Simulation summary

TiN(111) covered by a complete O layer continuing the N sublattice, with H on one third of the O atoms, reaction Mo(PhEt)2 → MoC8H10(H)* + C8H10* (addition of the surface's O-H to its PhEt ligand and its Mo, with what it took from the surface in brackets, in which further bonds part too; Mo(PhEt)2 = bis(ethylbenzene)molybdenum), 1.62 nm² cell / RPBE//r2SCAN+rVV10 (remark: r2SCAN+rVV10 missed its lab check on barriers) / activation barrier (from the adsorbed state) 2.40 eV / transition-state energy (relative to the separated reactants) 2.71 eV